With r²SCAN, we obtain for Gd2LuSbO7 (space group Imma, #74) an electrons per atom (filled shells, O 2p) of 5.0 and a band centre from the valence band top (filled shells, O 2p) of -2.62 eV.
With r²SCAN, we obtain for Ba2Zn6Si3 (space group P-62m) a permittivity at 633 nm (ε1) of 21 and a permittivity at 633 nm (ε2) of 27.
With r²SCAN, we obtain for CuAuNb2S4 (copper gold niobium sulfide) (space group P-3m1, #164) a bulk over shear modulus of 2.65, a longitudinal sound speed of 5.10 km/s, a transverse sound speed of 2.55 km/s, a mean sound speed of 2.86 km/s, a Debye temperature of 323 K and a minimum lattice thermal conductivity of 0.82 W/(m K).
With r²SCAN, we obtain for intermetallic La4RhAg (space group F-43m, #216) (remark: elastically unstable) a density of 7.18 g/cm³.
Calculations on Sb2SeSI2 (space group Pm, #6) with r2SCAN+rVV10 yield an electron mass (along b) of 0.22 m_e, an electron mass (at 3° from [10−1]) of 0.34 m_e and an electron mass (at 23° from [101]) of 0.77 m_e.
With r2SCAN+U+rVV10, we obtain for Mn(OH)Cl (space group Pnma, #62) an elastic constant (C44) of 9.9 GPa, an elastic constant (C55) of 9.7 GPa and an elastic constant (C66) of 20.7 GPa.
Calculations on YZrFe4Si4 (yttrium zirconium iron silicide) (space group P4/mmm, #123) with r²SCAN yield a width of hyperbolic range of 0.00 eV and a mean interband ε2 from 800 to 2500 nm of 32.
Calculations on LiYW2O8 (lithium yttrium tungsten oxide) (space group P2/c, #13) with r²SCAN yield an elastic constant (C44) of 26.5 GPa, an elastic constant (C55) of 40.3 GPa, an elastic constant (C66) of 56.6 GPa, an elastic constant (C15) of -6.5 GPa, an elastic constant (C25) of 32.5 GPa and an elastic constant (C35) of -0.8 GPa.
Calculations on NiCo2MnTe6 (nickel cobalt manganese telluride) (space group R3, #146) with r²SCAN yield a magnetisation of 0.28 T and a spin polarisation at Fermi level of 43 %.
With r2SCAN+rVV10, we obtain for Ca3SbP (space group R3c, #161) a distance to the next valence band of 0.31 eV.
Calculations on V4AlGeC2 (space group P-6m2) with r²SCAN yield a bulk modulus of 193 GPa.
Calculations on NaTlSiO4 (space group Pnma) with r²SCAN yield an electron mass (along b) of 0.36 m_e, an electron mass (along a) of 0.38 m_e and an electron mass (along c) of 0.54 m_e.
Calculations on HfGeMoO6 (space group P4_2nm, #102) with r2SCAN+U yield a sizes of spin moments (with spin-orbit coupling, Mo) of 1.12 μB.
With r2SCAN shifted to the HSE06 gap, we obtain for ScNb3S6 (scandium niobium sulfide) (space group P6_322, #182) a calculated onset above band gap of 0.66 eV, an onset of direct absorption at 10 per μm of 1.93 eV, a direct absorption at 589 nm of 18 per μm and an efficiency of an ideal solar cell 0.5 μm thick by direct absorption of 13.7 %.
With r2SCAN shifted to the HSE06 gap, we obtain for Cs2SrPu2O7 (space group I4/mmm) a calculated onset above band gap of 0.33 eV, an onset of direct absorption at 10 per μm of 3.57 eV, a direct absorption at 589 nm of 0.00 per μm and an efficiency of an ideal solar cell 0.5 μm thick by direct absorption of 5.9 %.
Calculations on C3H5CuN4S (space group P2_1/c, #14) with r2SCAN+rVV10 shifted to the HSE06 gap yield an onset of direct absorption at 1 per μm of 3.79 eV, a calculated onset above band gap of 0.01 eV, an onset of direct absorption at 10 per μm of 4.05 eV, a direct absorption at 589 nm of 0.00 per μm and an efficiency of an ideal solar cell 0.5 μm thick by direct absorption of 0.3 %.